{"formula": "the aqueous cleavage of the Si-N bond of Si(OH)3-N(SiH3)2 (a cluster model of silicon nitride) by two HF", "case": "3 further explicit waters, etchant at 1 mol/L, its parts already together, associative path", "xc": "LC-ωPBE-D3(BJ)/SMD//B3LYP-D4", "remark": "this method missed its lab check; the change with temperature is unreliable; ωB97M-V's Si-N barriers are far below those from measured etch rates", "base-10 logarithm of the per-bond Eyring rate in s⁻¹ at 80 °C and a pre-associated etchant concentration of 1 mol L⁻¹": 1.6}
{"formula": "H3PO4-assisted Ge-Si hydrolysis step in aqueous etching of SiGe (modeled by the GeH2(SiH3)-SiH3 cluster)", "case": "3 additional explicit water molecules, 1 M etchant, direct pathway without adduct formation", "xc": "PBE0-D3(BJ)/SMD//B3LYP-D4", "remark": "this method missed its lab check; the change with temperature is unreliable; ωB97M-V's barriers for Ge and SiGe are far above those from measured etch rates", "log10 of the Eyring rate constant per bond (s⁻¹) at 80 °C and 1 M etchant": -18.5, "log10 of the Eyring rate constant per bond (s⁻¹) at 160 °C and 1 M etchant": -14.4}
{"formula": "cleavage of the Ge–H bond in Ge(OH)3-H by aqueous HF", "case": "3 additional explicit H₂O, etchant at 1 mol L⁻¹, associative reaction path", "xc": "LC-ωPBE-D3(BJ)/SMD//B3LYP-D4", "remark": "this method missed its lab check; the change with temperature is unreliable; ωB97M-V's barriers for Ge and SiGe are far above those from measured etch rates", "log10 of the Eyring rate constant per bond (s⁻¹) at 80 °C and 1 M etchant": -7.4}
{"formula": "wet-chemical oxidation of the Ge-H bond in GeF3-H with an aqueous H2O2 solution", "case": "stepwise oxidation mechanism, 3 additional explicit waters, etchant concentration 1 mol/L", "xc": "LC-ωPBE-D3(BJ)/SMD//B3LYP-D4", "remark": "this method missed its lab check; the change with temperature is unreliable; ωB97M-V's barriers for Ge and SiGe are far above those from measured etch rates", "log10 of the Eyring rate constant per bond (s⁻¹) at 80 °C and 1 M etchant": -8.8}
{"formula": "aqueous cleavage of the Si-Cl bond of Si(OSiH3)3-Cl (a cluster model of SiO2 with leftover Cl) by water", "case": "+3 explicit H2O, pure H2O, direct, no adduct", "xc": "r2SCAN-D4/SMD//B3LYP-D4", "remark": "this method missed its lab check; the change with temperature is unreliable", "base-10 logarithm of the per-bond Eyring rate (s⁻¹) in neat water at 80 °C": 4.4, "base-10 logarithm of the per-bond Eyring rate (s⁻¹) in neat water at 160 °C": 4.4}
{"formula": "NH3-assisted Ge-Si hydrolysis step in aqueous etching of SiGe (modeled by the GeH2(SiH3)-SiH3 cluster)", "case": "3 additional explicit water molecules, 1 M etchant, direct pathway without adduct formation", "xc": "r2SCAN-D4/SMD//B3LYP-D4", "remark": "this method missed its lab check; the change with temperature is unreliable; ωB97M-V's barriers for Ge and SiGe are far above those from measured etch rates", "log10 of the Eyring rate constant per bond (s⁻¹) at 80 °C and 1 M etchant": -11.4}
{"formula": "Zr–O bond cleavage in ZrF3-OZr(OH)3 (a cluster model of ZrO2) by F⁻ in aqueous solution", "case": "3 additional explicit H₂O, etchant at 1 mol L⁻¹, path starting with binding of the new group at the metal center", "xc": "PBE0-D3(BJ)/SMD//B3LYP-D4", "remark": "this method missed its lab check; the change with temperature is unreliable; the metal has fewer neighbors than in many solids, so may react far more easily than its film; the metal may hold too few waters; ωB97M-V's barriers on metals are below measured ones; forms with a further bridge, which can be much lower, were left out", "log10 of the Eyring rate constant per bond (s⁻¹) at 80 °C and 1 M etchant": 3.4}
{"formula": "Si–N bond cleavage in Si(OSiH3)3-NHSiH3 (silicon oxynitride cluster model) by H2O in aqueous solution", "case": "3 additional explicit water molecules, pure water, associative mechanism", "xc": "r2SCAN-D4/SMD//B3LYP-D4", "remark": "this method missed its lab check; the change with temperature is unreliable; ωB97M-V's Si-N barriers are far below those from measured etch rates", "base-10 logarithm of the per-bond Eyring rate (s⁻¹) in neat water at 80 °C": 0.9, "base-10 logarithm of the per-bond Eyring rate (s⁻¹) in neat water at 160 °C": 1.2}